DFT results

When ZrSn3Se3S5 in P1 is calculated with r2SCAN (remark: doubtful: it includes the strain energy of another functional's geometry), the energy of mixing from ZrSn3Se8 and ZrSn3S8 in the P-3m1 structure is 8.793 meV/atom.
When MoAl2 in P4/mmm (under +0.75% of biaxial strain in the (001) plane) is calculated with PBE, the density of states within about 0.4 eV of the Fermi level is 0.463 states/eV per atom.
We ran PBE on neutral Ca on the Hf site in CaMgHf2P4 in P4/mmm (64-atom cell, from the pure elements) (remark: doubtful) and found that its formation energy is 0.79 eV.
When Hf3Ti3Mo2N4 in C2 is calculated with r2SCAN, the mean distance from Ti to its 3 nearest neighbours is 2.111 Å and the mean distance from Hf to its 3 nearest neighbours is 2.173 Å.